As₂S₃, 2D sheet by revPBE+D3 -> ionisation energy 5.56 eV
sodium ytterbium telluride NaYbTe₂ (R3̄m, #166) by DFT-PBEsol (remark: 4f levels left out) -> computed energy gap 1.06 eV
intermetallic CoFe (R3̄m, #166) by DFT-PBEsol -> mean magnitude of the group velocity on the Fermi surface 2.896 10⁵ m/s, largest on-site spin moment 2.446 μ_B, relative total energy (Pmm2 phase taken as zero) 69.68 meV atom⁻¹ [experimental value: Fe0.5Co0.5 (alloy): ordered moment 2.9 μB (for Fe, neutron diffraction)]
intermetallic TaWMo₂ (P2/m, #10), (001) plane strained biaxially by -2% by SevenNet-l3i5 (machine-learned potential) -> cell volume per atom 16.2 Å^3/atom
GeSi11 (Cm) by MACE-MPA-0 (machine-learned potential) -> modulus of rigidity (Hill average) 52.11 GPa, Young's modulus (Voigt–Reuss–Hill average) 129.8 GPa
tantalum vanadium selenide Ta₃VSe₁₀ (Cm, #8), (001) plane strained biaxially by +2% by DFT-PBEsol -> longest Se–neighbour distance in the first coordination sphere 2.597 Å, lattice strain Δd/d0 of the (001) planes -2.011 %
KLiO₈I₂ (R3̄m, #166), 5 GPa by DFT-PBEsol -> cell volume per atom 13.7 Å^3/atom
double perovskite Cs2AgInF6 (Fm-3m) by r2SCAN+D3(BJ)+SOC (remark: doubtful) -> hole conductivity effective mass (directional harmonic mean) 2.233 m₀
ordered Hf₀.₅Ti₀.₅Si (Pmn2₁, #31), ε_[100] = +1%, uniaxial by WC -> density of states N(E) averaged over approximately EF ± 0.2 eV 0.265 states/eV per atom
W₃MoGe₃Si₅ (P4mm, #99), +2.4% equibiaxial strain in (001), other strain components zero by WC -> density of states N(E) averaged over approximately EF ± 0.4 eV 0.171 states/eV per atom
ruthenium cobalt nickel silicide RuCoNiSi₆ (P3m1, #156), +0.75% [112̄0]/[0001] shear strain by SevenNet-l3i5 (machine-learned potential) -> total energy per atom referenced to zero strain 0.082 meV atom⁻¹, shear stress component 0.255 GPa
intermetallic GaTa (Cmmm, #65), ε_[010] = +3%, uniaxial by rSCAN -> density of states N(E) averaged over approximately EF ± 0.2 eV 0.417 states/eV per atom, mean magnitude of the group velocity on the Fermi surface 5.644 10⁵ m/s, total energy per atom referenced to zero strain 6.990 meV atom⁻¹, stress along the uniaxial loading direction (positive for tension) 4.518 GPa
ordered PtSb₀.₅As₀.₅ (P6̄m2, #187) by DFT-PBEsol -> cell length a 4.033 Å, lattice constant c 5.438 Å, density 12.72 g/cm³, mean nearest-neighbor separation 2.677 Å, smallest first-neighbour distance of arsenic 2.681 Å, longest As–neighbour distance in the first coordination sphere 2.681 Å
scandium indium gallium oxide Sc₂InGaO₆ (P6̄m2, #187) by MACE-MPA-0+D3(BJ) (machine-learned potential) -> cell volume per atom 12.2 Å^3/atom
Hf₄In₂CN (P3̄m1, #164) by PET-OMat-S (machine-learned potential) -> minimum optical phonon frequency ω_min at the Γ point (imaginary modes negative) 45.21 cm-1
ordered Ge₀.₁₈₇₅Si₀.₈₁₂₅ (Cm, #8) by DFT-PBE -> computed energy gap 0.57 eV